r2SCAN gives Na3Rh4Ge4 [#217] a magnetization M of 0.0 μB per atom.
r2SCAN+rVV10 gives Rb2CdI4 [#227] a magnetization M of 0.0 μB per atom.
r2SCAN+rVV10 gives NaSr2GdTe4 [#119] a magnetization M of 0.0 μB per atom.
r2SCAN+rVV10 predicts that BiAs3Te6 [#8] has a magnetization M of 0.0 μB per atom.